Simulation summary

a single Nb adatom at an A step (with a square microfacet) of Pt(111) was studied in r2SCAN+rVV10 (remark: the adatom is metastable, as it's lower once it enters or rearranges the surface; the slab's magnetism may be an artefact), where its step-foot site energy referenced to the terrace equals -1.619 eV.
Within r2SCAN, Bi segregated at the Σ9 (114)[1-10] symmetric tilt grain boundary in bcc Mo (Mo substitutional site, 1.9 Å off the boundary plane, 1 solute/0.84 nm²) (remark: this method missed its lab check) is found to have an impurity segregation energy with respect to the substitutional position in bulk Mo (negative = attractive) of -1.13 eV.
Within r2SCAN+rVV10, the reaction O-AlEt2* + H2O → O-AlEt(OH)* + C2H6 (co-reactant's ligand exchange; following O-H* + AlEt3 → O-AlEt2* + C2H6; the grafted Al is bonded to two O of the surface) on hydroxylated monoclinic HfO2(001), with 7.6 bridging OH per nm² (1.06 nm² cell) is found to have an energy of the slab's highest occupied state with respect to vacuum prior to reaction of -5.78 eV, an E_LUMO − E_vac of the slab before reaction of -2.54 eV and a Δμ⊥ per cell (TS minus unreacted surface, positive toward vacuum) of 0.44 e Å.
Within r2SCAN+rVV10, vacancy-compensated antipolar Pbca-Hf0.5Zr0.5O2 (6.25 cation% La, 3.12 cation% Ce, 1.56% of O sites vacant) (0 GPa, Zr15Hf14La2CeO63 quasirandom supercell, single configuration) is found to have an ECN(Ce) of 6.8, a mean Ce bond length of 2.275 Å, an ECN(O) of 3.3 and a mean O bond length of 2.148 Å.